When tetrakis(dimethylamido)hafnium adsorbed on a full inhibitor layer of 1,2,4-triazole (bound by triazole + OH* → C2H2N3* + H2O; 3.4 per nm²) on amorphous SiO2 with 4.1 OH per nm² (1.45 nm² cell) is calculated with transition-state theory on optB88-vdW//r²SCAN+rVV10 (remark: not checked against measurements; one patch of a glass that a learned potential made; the slab has a lower form; with estimated vibrations), the Arrhenius activation energy of molecular desorption (250 °C) is 1.20 eV, the log10 of the rate constant of molecular desorption in s⁻¹ (150 °C) is 7.5, the log10 of the rate constant of molecular desorption in s⁻¹ (250 °C) is 10.3 and the log10 of the rate constant of molecular desorption in s⁻¹ (350 °C) is 12.1.